Relaxed structures from a DFT study of these cases:
- bulk polar (Pca21) Hf0.5Zr0.5O2; ordered alloy, stress-free
- bulk bcc W; stress-free
- a shorted capacitor of polar (Pca21) Hf0.5Zr0.5O2 (001) between W(110) electrodes; 8 cation planes thick, ordered alloy, bcc W strained to fit the film, single domain

They can include metastable forms, forms that only their symmetry keeps from distorting, and reference structures, such as a clean host or a free molecule. Many lattices were held, and may come from another functional. Learned potentials proposed many of the starting structures, and made any amorphous part.

A periodic stack of film and electrode (6 Ga, 21 Hf, 93 O, 55 W and 21 Zr atoms), relaxed in r2SCAN+rVV10 with its third lattice vector free:
196
Lattice="5.2453 0 0 0.0046 15.1053 0 -2.306 3.1382 31.286" pbc="T T T"
Hf 5.105 10.029 0.063
O 3.377 0.945 0.648
O 0.76 6.617 0.586
O 3.388 11.004 0.634
O 0.758 1.558 0.742
O 3.443 5.978 0.757
O 0.818 11.626 0.8
O 1.405 8.987 1.098
O 4.013 13.612 1.129
O 4.004 3.531 1.166
O 1.361 4.038 1.164
O 4.037 8.619 1.187
O 1.373 14.102 1.151
Hf 0.16 7.609 2.443
Zr 2.777 15.062 2.45
Hf 0.161 2.612 2.47
Zr 2.787 4.929 2.5
Zr 2.759 10.022 2.461
Hf 0.163 12.713 2.476
O 1.922 6.664 3.125
O 4.546 0.927 3.183
O 1.924 1.646 3.177
O 4.558 5.95 3.2
O 4.533 11.004 3.157
O 1.908 11.707 3.201
O 3.86 3.579 3.729
O 1.211 3.985 3.726
O 3.83 8.636 3.697
O 1.181 9.01 3.669
O 3.843 13.673 3.703
O 1.209 14.071 3.714
Zr 2.446 2.601 5.022
Hf -0.173 4.944 5.013
Zr 2.45 7.639 4.984
Hf -0.18 9.989 4.976
Zr 2.448 12.685 5.011
Hf -0.178 15.023 4.999
O 3.307 0.886 5.686
O 0.674 1.616 5.702
O 3.299 5.918 5.657
O 0.679 6.656 5.68
O 3.314 10.962 5.666
O 0.676 11.688 5.696
O 4.022 8.614 6.236
O 1.378 9.023 6.223
O 4.016 3.576 6.259
O 1.372 3.983 6.258
O 4.023 13.648 6.255
O 1.374 14.058 6.256
Hf 0.157 2.616 7.532
Zr 2.78 4.964 7.535
Hf 0.163 7.659 7.51
Zr 2.785 9.997 7.521
Hf 0.165 12.687 7.529
Zr 2.788 15.023 7.543
O 4.549 0.914 8.236
O 1.922 1.642 8.198
O 4.563 5.943 8.189
O 1.927 6.693 8.174
O 4.554 10.982 8.214
O 1.93 11.718 8.193
O 3.855 3.582 8.776
O 1.211 3.988 8.782
O 3.859 8.617 8.775
O 1.214 9.03 8.767
O 3.862 13.65 8.792
O 1.217 14.059 8.791
Hf -0.182 4.949 10.041
Hf -0.175 9.982 10.047
Zr 2.451 2.601 10.057
Zr 2.441 7.645 10.052
Zr 2.446 12.678 10.073
Hf -0.173 15.01 10.067
O 3.28 5.9 10.661
O 0.659 6.664 10.721
O 3.309 10.952 10.718
O 0.672 11.69 10.745
O 3.317 15.992 10.741
O 0.686 1.605 10.764
O 4.018 3.573 11.297
O 1.363 3.974 11.298
O 4.014 8.612 11.316
O 1.369 9.026 11.299
O 4.018 13.645 11.327
O 1.375 14.056 11.322
Hf 0.168 2.621 12.588
Zr 2.762 4.953 12.55
Hf 0.169 7.662 12.578
Zr 2.794 9.993 12.584
Hf 0.161 12.692 12.595
Zr 2.78 15.04 12.608
O -0.718 5.945 13.206
O 1.945 6.713 13.171
O 1.948 11.735 13.216
O 1.92 1.635 13.292
O -0.699 11 13.311
O -0.69 16.04 13.323
O 3.833 3.586 13.797
O 1.206 3.994 13.837
O 1.223 9.065 13.825
O 3.878 8.622 13.857
O 3.875 13.681 13.859
O 1.221 14.053 13.852
Hf -0.246 4.943 15.049
Zr 2.439 7.648 15.069
Zr 2.496 12.633 15.074
Hf -0.134 15.066 15.134
Zr 2.474 2.639 15.181
Hf -0.184 9.936 15.163
O 0.599 6.701 15.572
O 0.723 1.665 15.841
O 3.245 5.948 15.788
O 3.302 10.897 15.778
O 0.72 11.65 15.78
O 3.36 15.988 15.871
O 3.968 3.611 16.291
O 1.416 14.045 16.345
O 1.322 4.102 16.355
O 1.298 8.957 16.359
O -1.183 13.606 16.388
O 3.956 8.521 16.458
Ga 0.125 2.869 17.275
Ga 0.167 7.47 17.327
Ga 2.689 9.83 17.297
Ga 0.295 12.755 17.324
Ga 2.853 14.835 17.339
Ga 2.408 5.326 17.434
O 2.738 2.196 18.416
O 0.269 15.801 18.437
O -0.374 10.395 18.454
W 1.154 6.38 19.509
W -0.72 2.198 19.615
W 1.751 3.592 19.593
W -1.153 4.998 19.649
W 0.69 9.099 19.646
W 3.506 7.653 19.687
W 3.103 10.451 19.693
W 0.252 11.858 19.735
W 2.553 13.168 19.748
W 2.027 15.871 19.667
W -0.324 14.459 19.799
W 3.039 2.867 21.816
W 0.204 4.258 21.794
W 2.599 5.618 21.792
W -0.266 7.014 21.805
W 2.13 8.36 21.827
W -0.723 9.744 21.879
W 1.634 11.1 21.905
W -1.262 12.452 21.91
W 1.154 13.855 21.896
W 3.54 15.26 21.868
W 0.671 16.619 21.866
W 1.629 3.565 24.039
W -1.227 4.933 24.005
W 1.155 6.305 24.013
W -1.702 7.679 24.021
W 0.675 9.041 24.071
W 3.058 10.408 24.102
W 0.211 11.797 24.096
W 2.595 13.181 24.098
W -0.291 14.545 24.097
W 2.098 15.92 24.091
W -0.757 17.299 24.062
W 0.181 4.234 26.233
W 2.597 5.618 26.225
W -0.277 6.969 26.23
W 3.042 2.881 26.293
W 2.09 8.359 26.278
W -0.757 9.739 26.29
W 1.631 11.073 26.32
W -1.234 12.452 26.294
W 1.149 13.841 26.298
W -1.703 15.267 26.32
W 0.667 16.616 26.298
W 1.11 6.202 28.319
W -1.646 7.71 28.337
W 1.577 3.642 28.387
W 2.646 13.191 28.413
W -0.18 14.5 28.355
W -1.323 4.916 28.5
W 0.685 8.953 28.527
W 2.967 10.28 28.546
W 0.153 11.663 28.512
W -0.769 17.41 28.51
W 2.098 15.828 28.568
O -0.934 13.126 29.771
O 1.903 11.862 29.872
O 1.049 17.357 29.873
O -1.625 6.493 30.023
O 0.991 7.375 30.038
O -1.725 16.525 30.114
Zr 0.098 5.751 31.216
Hf 2.731 8.053 31.208
Zr 0.119 15.807 31.209
Hf 2.759 18.191 31.242
Zr 0.225 10.683 31.278

A periodic stack of film and electrode (6 Ga, 21 Hf, 93 O, 55 W and 21 Zr atoms), relaxed in r2SCAN+rVV10 with its third lattice vector free:
196
Lattice="5.2453 0 0 0.0046 15.1053 0 -1.8624 -5.6578 31.5339" pbc="T T T"
Ga 2.952 7.703 0
Ga 0.232 -0.012 0.449
Ga 4.974 4.971 0.359
O 3.749 0.863 0.636
O 3.236 11.08 0.582
O 1.128 1.622 0.789
O 3.484 6.051 0.755
O 0.684 11.352 0.88
O 3.899 3.481 1.102
O 4.339 8.787 1.056
O 1.716 13.831 1.058
O 1.198 4.28 1.218
O 1.764 8.456 1.259
O 4.456 13.795 1.305
Zr 2.783 9.97 2.338
Zr 2.975 -0.133 2.353
Hf 0.282 2.601 2.42
Zr 2.791 4.946 2.457
Hf 0.217 7.733 2.475
Hf 0.243 12.593 2.523
O 4.605 5.986 3.146
O 4.651 0.962 3.231
O 2.029 1.57 3.194
O 1.877 6.575 3.229
O 4.511 10.981 3.246
O 1.971 11.608 3.246
O 3.867 8.6 3.645
O 3.92 3.624 3.679
O 1.273 3.898 3.719
O 1.221 9.024 3.699
O 3.923 13.65 3.734
O 1.298 14.023 3.679
Zr 2.564 2.554 4.95
Hf -0.086 4.95 4.934
Hf -0.059 -0.104 4.963
Zr 2.507 7.615 4.968
Hf -0.144 10 4.984
Zr 2.542 12.657 4.975
O 3.446 0.892 5.725
O 0.812 1.559 5.743
O 3.404 5.935 5.674
O 0.765 6.617 5.737
O 0.753 11.65 5.728
O 3.39 10.97 5.754
O 1.483 -1.093 6.241
O 4.144 3.591 6.223
O 1.494 3.95 6.226
O 4.096 8.6 6.234
O 1.457 8.991 6.244
O 4.132 13.646 6.254
Zr 2.873 -0.086 7.499
Hf 0.255 2.602 7.481
Zr 2.862 4.948 7.485
Hf 0.239 7.639 7.504
Zr 2.851 9.972 7.521
Hf 0.238 12.664 7.508
O 2.001 1.614 8.229
O 4.621 5.959 8.246
O 1.994 6.652 8.224
O 1.99 11.677 8.233
O 4.628 0.927 8.259
O 4.618 10.983 8.268
O 3.921 -1.454 8.782
O 1.28 -1.075 8.778
O 3.925 3.588 8.766
O 1.282 3.968 8.768
O 3.925 8.61 8.789
O 1.279 8.995 8.801
Hf -0.095 -0.099 10.022
Zr 2.535 2.593 10.019
Hf -0.096 4.942 10.02
Zr 2.525 7.624 10.048
Hf -0.104 9.964 10.047
Zr 2.531 12.652 10.032
O 3.386 5.911 10.739
O 3.395 0.884 10.75
O 0.768 1.587 10.766
O 0.762 6.628 10.782
O 3.386 10.941 10.759
O 0.758 11.66 10.762
O 4.107 -1.467 11.312
O 1.462 -1.082 11.31
O 4.107 3.575 11.311
O 1.468 3.959 11.3
O 4.105 8.594 11.337
O 1.46 8.995 11.352
Zr 2.865 -0.099 12.547
Hf 0.246 2.597 12.533
Hf 0.246 12.655 12.55
Zr 2.861 4.956 12.557
Hf 0.261 7.637 12.584
Zr 2.88 9.982 12.588
O 1.997 1.619 13.244
O -0.581 5.905 13.25
O 2.032 11.725 13.226
O -0.616 0.906 13.279
O 2.037 6.688 13.26
O -0.576 10.935 13.265
O 3.928 -1.476 13.845
O 1.275 -1.059 13.849
O 1.296 3.96 13.83
O 3.938 3.557 13.864
O 3.964 8.583 13.883
O 1.32 9.023 13.929
Hf -0.111 4.905 15.05
Zr 2.475 -2.406 15.078
Hf -0.141 -0.107 15.072
Zr 2.521 2.536 15.058
Zr 2.524 7.652 15.127
Hf -0.117 9.978 15.112
O 3.321 0.809 15.717
O 3.409 5.903 15.698
O 0.75 6.654 15.707
O 3.338 10.942 15.651
O 0.737 11.7 15.698
O 0.715 1.589 15.792
O 4.053 -1.51 16.411
O 1.349 -1.005 16.43
O 1.437 3.884 16.361
O 4.025 8.674 16.44
O 4.034 3.598 16.465
O 1.385 8.946 16.594
Hf 0.223 2.602 17.544
Hf 0.094 7.498 17.531
Hf 0.248 -2.425 17.589
Zr 2.776 4.959 17.584
Zr 2.832 10.141 17.564
Zr 2.903 -0.26 17.656
O 2.199 -3.034 17.954
O -0.426 10.812 17.994
O 0.837 5.66 18.062
O 3.415 6.832 18.097
O 4.165 1.22 18.151
O 1.54 1.246 18.538
W 2.203 -2.828 20.024
W 0.801 5.36 20.049
W -0.272 10.8 20.035
W 3.278 6.798 20.105
W -0.707 -1.474 20.211
W 1.611 -0.124 20.199
W -1.112 1.276 20.184
W 1.396 2.664 20.187
W 3.714 4.017 20.241
W 0.336 8.154 20.364
W 2.657 9.485 20.351
W 0.773 -2.199 22.337
W 3.637 -3.532 22.355
W 3.147 -0.808 22.355
W 0.31 0.589 22.372
W 2.699 1.945 22.379
W -0.143 3.336 22.368
W 2.234 4.714 22.36
W -0.628 6.058 22.399
W 1.748 7.395 22.415
W -1.119 8.816 22.423
W 1.26 10.232 22.401
W -0.642 -1.478 24.545
W -0.176 -4.224 24.587
W 2.221 -2.838 24.58
W 1.737 -0.11 24.56
W -1.123 1.253 24.58
W 1.278 2.643 24.57
W 3.655 4.007 24.579
W 0.785 5.369 24.601
W 3.179 6.746 24.602
W 0.315 8.124 24.592
W 2.692 9.502 24.589
W 3.662 -3.521 26.765
W 0.818 -2.151 26.769
W 3.211 -0.76 26.808
W 0.337 0.598 26.766
W 2.711 1.944 26.772
W -0.182 3.282 26.768
W 2.21 4.675 26.793
W -0.649 6.056 26.817
W 1.735 7.425 26.818
W -1.127 8.806 26.826
W 1.233 10.172 26.799
W -0.123 -4.142 28.928
W 2.158 -2.893 28.921
W -0.616 -1.457 28.914
W 1.702 -0.08 28.914
W -1.625 3.986 28.93
W 0.723 5.288 28.945
W 2.744 9.551 28.912
W 1.284 2.589 28.958
W 3.11 6.655 28.998
W 0.342 8.013 29.063
W -1.043 1.333 29.294
O 2.9 -1.368 30.111
O 2.148 8.087 30.15
O -0.825 9.456 30.179
O -1.246 0.871 31.062
Ga 2.935 4.596 31.394
Ga 0.139 6.654 31.436
Ga 0.922 -3.359 31.505
